r2SCAN+rVV10 predicts that a shorted FeCAP made of (001)-oriented Pca21 ZrO₂ and (111)-oriented, titanium-terminated TiN electrodes (8 cation planes thick, rock-salt TiN strained to fit the film, abrupt single-domain model, polarization counted from cubic fluorite, with 1/2 F added for each outermost cation at its top interface, polarized toward the top interface, planes counted from the interface that the polarization points away from) (remark: not checked against measurements) has a plane-resolved DOS at E = EF in cation plane no. 1 of 0.24 per eV per cation, a plane-resolved DOS at E = EF in cation plane no. 2 of 0.016 per eV per cation, a plane-resolved DOS at E = EF in cation plane no. 3 of 0.0019 per eV per cation, a plane-resolved DOS at E = EF in cation plane no. 4 of 0.00022 per eV per cation, a plane-resolved DOS at E = EF in cation plane no. 5 of 0.00021 per eV per cation and a plane-resolved DOS at E = EF in cation plane no. 6 of 0.0023 per eV per cation.

r2SCAN+rVV10 predicts that a shorted capacitor of polar (Pca21) ZrO2 (001) between Mo(110) electrodes (8 cation planes thick, bcc Mo strained to fit the film, abrupt single-domain model, polarization counted from cubic fluorite, with 1/2 N added for each outermost cation at its top interface, polarized toward the top interface, planes counted from the interface that the polarization points away from) (remark: not checked against measurements) has a plane-resolved DOS at E = EF in cation plane no. 1 of 0.099 per eV per cation, a plane-resolved DOS at E = EF in cation plane no. 2 of 0.0065 per eV per cation, a plane-resolved DOS at E = EF in cation plane no. 3 of 0.00037 per eV per cation, a plane-resolved DOS at E = EF in cation plane no. 4 of 4.6e-05 per eV per cation, a plane-resolved DOS at E = EF in cation plane no. 5 of 8.4e-05 per eV per cation and a plane-resolved DOS at E = EF in cation plane no. 6 of 0.0011 per eV per cation.

r2SCAN+rVV10 gives a shorted capacitor of wurtzite Al0.86B0.14N (0001) between Pt(111) electrodes (8 cation planes thick, ordered alloy with zigzag chains of the rarer cation, fcc Pt strained to fit the film, abrupt single-domain model, planes counted from the interface that the polarization points away from) (remark: not checked against measurements; an electrode reconstructed) a plane-resolved DOS at E = EF in cation plane no. 1 of 0.0052 per eV per cation, a plane-resolved DOS at E = EF in cation plane no. 2 of 0.0012 per eV per cation, a plane-resolved DOS at E = EF in cation plane no. 3 of 0.00014 per eV per cation, a plane-resolved DOS at E = EF in cation plane no. 4 of 2.2e-05 per eV per cation, a plane-resolved DOS at E = EF in cation plane no. 5 of 5.3e-05 per eV per cation and a plane-resolved DOS at E = EF in cation plane no. 6 of 0.00033 per eV per cation.

r2SCAN+rVV10 gives a short-circuited TaC(111)/Zn₀.₆₇Mg₀.₃₃O(0001)/TaC(111) capacitor with a wurtzite film and Ta-terminated electrodes (film 8 cation layers thick, zigzag-chain ordering of the rarer cation, NaCl-type TaC coherently strained to the film, monodomain, layers numbered from the interface at the tail of P) (remark: not checked against measurements; an interface reacted) a plane-resolved DOS at E = EF in cation plane no. 1 of 0.047 per eV per cation, a plane-resolved DOS at E = EF in cation plane no. 2 of 0.0023 per eV per cation, a plane-resolved DOS at E = EF in cation plane no. 3 of 0.00030 per eV per cation, a plane-resolved DOS at E = EF in cation plane no. 4 of 9e-05 per eV per cation, a plane-resolved DOS at E = EF in cation plane no. 5 of 0.00020 per eV per cation and a plane-resolved DOS at E = EF in cation plane no. 6 of 0.00079 per eV per cation.

r2SCAN+rVV10 gives a shorted capacitor of monoclinic (P21/c) ZrO2 (001) between O-ended RuO2(100) electrodes (8 cation planes thick, clamped to the polar phase's lattice, twofold axis a along the polar phase's long axis, rutile RuO2 strained to fit the film, abrupt single-domain model, planes counted from an interface, mean of both sides) (remark: not checked against measurements; an electrode reconstructed) a plane-resolved DOS at E = EF in cation plane no. 1 of 0.030 per eV per cation, a plane-resolved DOS at E = EF in cation plane no. 2 of 0.0014 per eV per cation, a plane-resolved DOS at E = EF in cation plane no. 3 of 0.00013 per eV per cation and a plane-resolved DOS at E = EF in cation plane no. 4 of 9.2e-06 per eV per cation.

r2SCAN+rVV10 predicts that a short-circuited metal-insulator-metal stack of Pt(110), monoclinic P21/c HfO₂(001) and Pt(110) (8 cation planes thick, clamped to the polar phase's lattice, twofold axis a along the polar phase's long axis, fcc Pt strained to fit the film, abrupt single-domain model, planes counted from an interface, mean of both sides) (remark: not checked against measurements; the electrode is strained by up to 6.2%; an electrode reconstructed) has a plane-resolved DOS at E = EF in cation plane no. 1 of 0.041 per eV per cation, a plane-resolved DOS at E = EF in cation plane no. 2 of 0.0020 per eV per cation, a plane-resolved DOS at E = EF in cation plane no. 3 of 0.00014 per eV per cation and a plane-resolved DOS at E = EF in cation plane no. 4 of 9.7e-06 per eV per cation.